{"formula": "vapor-phase conversion of SnCl4 and Al(CH3)3 into Sn(CH3)Cl3 and Al(CH3)2Cl by exchange of ligands", "xc": "CCSD(T)//ωB97X-D3(BJ)", "remark": "not checked against measurements", "reaction enthalpy at 298 K [kJ/mol]": -108.6}
{"formula": "gas-phase reaction IrCl(CO)3 → IrCl(CO)2 + CO", "xc": "rev-vdW-DF2//PBE0-D3(BJ)", "remark": "not checked against measurements", "reaction enthalpy at 298 K [kJ/mol]": 140.9}
{"formula": "gas-phase ligand exchange CoCp(CO)2 + AlH3 → CoH(CO)2 + AlH2Cp", "xc": "r²SCAN-D4//ωB97X-D3(BJ)", "remark": "not checked against measurements", "reaction enthalpy at 298 K [kJ/mol]": 165.2}
{"formula": "gas-phase silyl group transfer between HfCl4 and SiH2Cl2 producing Hf(SiHCl2)Cl3 and HCl", "xc": "CCSD(T)//ωB97X-D3(BJ)", "remark": "not checked against measurements", "reaction enthalpy at 298 K [kJ/mol]": 195.9}
{"formula": "gas-phase reaction Ru(dmpd)2 + Si(OH)4 → Ru(OSi(OH)3)(dmpd) + Hdmpd", "case": "second reactant: a molecular model of a silanol, in a model with no Si-H; surface modeled: silica; Hdmpd: 2,4-dimethyl-1,3-pentadiene, dmpd: 2,4-dimethylpentadienyl", "xc": "PBE0-D3(BJ)//ωB97X-D3(BJ)", "remark": "not checked against measurements; the new group bends back onto the metal, which a surface may not allow", "reaction enthalpy at 298 K [kJ/mol]": 121.5}
{"formula": "the gas-phase reaction GeBr4 + H2S → GeBr3(SH) + HBr", "xc": "ωB97M(2)//PBE0-D3(BJ)", "remark": "not checked against measurements", "reaction enthalpy at 298 K [kJ/mol]": 24.2}
{"formula": "gas-phase reaction MoOCl4 + C6H5OH → Mo(OC6H5)(OH)Cl4", "case": "second reactant: a molecular model of a phenolic hydroxyl; surface modeled: an oxidised carbon mask, or a resist", "xc": "ωB97M-V//ωB97X-D3(BJ)", "remark": "not checked against measurements", "reaction enthalpy at 298 K [kJ/mol]": 39.0, "Gibbs energy of reaction at 100 °C and 1 bar [kJ/mol]": 103.5, "Gibbs energy of reaction at 200 °C and 1 bar [kJ/mol]": 121.7, "Gibbs energy of reaction at 300 °C and 1 bar [kJ/mol]": 139.8, "Gibbs energy of reaction at 400 °C and 1 bar [kJ/mol]": 157.7}
{"formula": "the gas-phase reaction CH3CCCCH → CH2CCCCH + H", "xc": "PBE0-D3(BJ)", "reaction enthalpy at 298 K [kJ/mol]": 345.6, "reaction entropy at 298 K and 1 bar [J/(mol K)]": 121}
{"formula": "gas-phase reaction AlCl2F → AlCl2 + F", "xc": "ωB97M(2)//PBE0-D3(BJ)", "remark": "not checked against measurements", "reaction enthalpy at 298 K [kJ/mol]": 634.7}
{"formula": "insertion reaction WOCl4 + SiF2 → WO(SiClF2)Cl3 in the gas phase", "xc": "ωB97M-V//ωB97X-D3(BJ)", "remark": "this method missed its lab check on transition metals' reaction enthalpies", "reaction enthalpy at 298 K [kJ/mol]": -156.1, "Gibbs energy of reaction at 100 °C and 1 bar [kJ/mol]": -94.1, "Gibbs energy of reaction at 200 °C and 1 bar [kJ/mol]": -76.8, "Gibbs energy of reaction at 300 °C and 1 bar [kJ/mol]": -59.7, "Gibbs energy of reaction at 400 °C and 1 bar [kJ/mol]": -42.6}
{"formula": "the gas-phase reaction MoOF4 + NH3 → MoOF3(NH2) + HF", "xc": "ωB97M(2)//PBE0-D3(BJ)", "remark": "not checked against measurements", "reaction enthalpy at 298 K [kJ/mol]": 51.9}
{"formula": "gas-phase reaction Al(C2H5)I2 → AlI2 + C2H5", "xc": "r²SCAN+rVV10//PBE0-D3(BJ)", "remark": "not checked against measurements", "reaction enthalpy at 298 K [kJ/mol]": 280.8}
{"formula": "gas-phase reaction CH2CHC(O)CHCHCCH → CHCCHCHCO + CH2CH", "xc": "r²SCAN-D4//PBE0-D3(BJ)", "remark": "not checked against measurements", "reaction enthalpy at 298 K [kJ/mol]": 326.7}
{"formula": "the gas-phase ligand exchange SiH2Cl2 + Al(N(CH3)2)3 → SiHCl2N(CH3)2 + AlH(N(CH3)2)2", "xc": "r²SCAN-D4//ωB97X-D3(BJ)", "remark": "not checked against measurements", "reaction enthalpy at 298 K [kJ/mol]": 1.2}
{"formula": "insertion reaction NbI5 + SiH2 → Nb(SiH2I)I4 in the gas phase", "xc": "ωB97M-V//ωB97X-D3(BJ)", "remark": "this method missed its lab check on transition metals' reaction enthalpies; the bond is only partly broken in the product", "reaction enthalpy at 298 K [kJ/mol]": -247.2, "Gibbs energy of reaction at 100 °C and 1 bar [kJ/mol]": -185.1, "Gibbs energy of reaction at 200 °C and 1 bar [kJ/mol]": -168.3, "Gibbs energy of reaction at 300 °C and 1 bar [kJ/mol]": -151.5, "Gibbs energy of reaction at 400 °C and 1 bar [kJ/mol]": -134.9}
{"formula": "the gas-phase reaction Sb(NEt2)3 + H2O → Sb(NEt2)2(OH) + HNEt2", "xc": "PBE0-D3(BJ)", "remark": "not checked against measurements", "reaction enthalpy at 298 K [kJ/mol]": -26.5, "reaction entropy at 298 K and 1 bar [J/(mol K)]": 41}
{"formula": "gas-phase reaction WOCl4 + CH3OH → WO(CH3O)Cl3 + HCl", "xc": "CCSD(T)//ωB97X-D3(BJ)", "remark": "the same calculation in ωB97M-V missed its lab check on transition metals' reaction enthalpies", "reaction enthalpy at 298 K [kJ/mol]": -39.4}
{"formula": "gas-phase reaction SnMe4 + H2S → SnMe3(SH) + CH4", "xc": "CCSD(T)//PBE0-D3(BJ)", "remark": "not checked against measurements", "reaction enthalpy at 298 K [kJ/mol]": -87.3}
{"formula": "gas-phase reaction Rh(EtCp)(chd) → Rh(cyclo[CH2CHCHCHCHCH]) + cyclo[C(CH2CH3)CHCH2CHCH]", "case": "chd: 1,3-cyclohexadiene", "xc": "RPBE//PBE0-D3(BJ)", "remark": "not checked against measurements; a ground state's spin is unsure", "reaction enthalpy at 298 K [kJ/mol]": 263.2}
{"formula": "the gas-phase abstraction Ir(EtCp)(chd) + OH → Ir(cyclo[C(CH2CH2)CHCHCHCH])(chd) + H2O", "case": "chd: 1,3-cyclohexadiene", "xc": "PW6B95-D3(BJ)//ωB97X-D3(BJ)", "remark": "the same calculation in ωB97M-V missed its lab check on transition metals' reaction enthalpies", "reaction enthalpy at 298 K [kJ/mol]": -66.3}
{"formula": "gas-phase reaction SiCl3N(C(CH3)(NCH3))(CH3) → SiCl3NHCH3 + CH3NCCH2", "xc": "optB88-vdW//PBE0-D3(BJ)", "remark": "not checked against measurements", "reaction enthalpy at 298 K [kJ/mol]": 146.3}
{"formula": "vapor-phase conversion of Ta(CH3)3Cl2 and BH3 into TaH(CH3)2Cl2 and BH2CH3 by exchange of ligands", "xc": "ωB97M-V//ωB97X-D3(BJ)", "remark": "not checked against measurements", "reaction enthalpy at 298 K [kJ/mol]": -19.6, "Gibbs energy of reaction at 100 °C and 1 bar [kJ/mol]": -30.6, "Gibbs energy of reaction at 200 °C and 1 bar [kJ/mol]": -33.8, "Gibbs energy of reaction at 300 °C and 1 bar [kJ/mol]": -37.0, "Gibbs energy of reaction at 400 °C and 1 bar [kJ/mol]": -40.2}
{"formula": "gas-phase reaction Al(CH3CH(CH2)CH3)2(MeCp) → Al(CH3CH(CH2)CH3)(MeCp)(CH3) + CH3CHCH2", "xc": "r²SCAN-D4//PBE0-D3(BJ)", "remark": "not checked against measurements", "reaction enthalpy at 298 K [kJ/mol]": 81.1}
{"formula": "vapor-phase conversion of Rh(CH2CHCH2)3 and SiCl4 into Rh(CH2CHCH2)2Cl and SiCl3CH2CHCH2 by exchange of ligands", "xc": "PBE0-D3(BJ)//ωB97X-D3(BJ)", "remark": "not checked against measurements", "reaction enthalpy at 298 K [kJ/mol]": 24.5}